Calculated properties

beta-tellurium(VI) oxide was studied in r2SCAN, where its density equals 6.32 g/cm³, its energy above competing phases equals -52 meV/atom and its cohesive energy equals 3.63 eV/atom. Experimentally, it has a density of 5.07 g/cm³.